DFT results

According to HSE06+D3(BJ), HfNiBi in Pmma (remark: doubtful: the average over energy may be far from the value at the Fermi level itself, and can even change the other way) has a DOS within ~0.4 eV of EF of 0.450 states/eV per atom.
At the BEEF-vdW level, a neutral O interstitial in Mg5CuZn4 in P4/mmm (40-atom cell) shows a DOS within ~0.4 eV of EF of 0.296 states/eV per atom.
According to PBEsol, C_{Au}[0] in Ta4AuC2P in P-6m2 (32-atom cell) has a DOS within ~0.4 eV of EF of 0.343 states/eV per atom.
According to optB88-vdW, Zr_{Hf} in VHf2TaC4 in R-3m (1 in 8) has a DOS within ~0.4 eV of EF of 0.339 states/eV per atom.